DFT results

1. Ni6PdPt5 (Immm): r2SCAN DOS near EF (about ±0.4 eV) 1.059 states/eV per atom, spin polarization near the Fermi level -61.46 %, maximum local spin moment 0.955 μB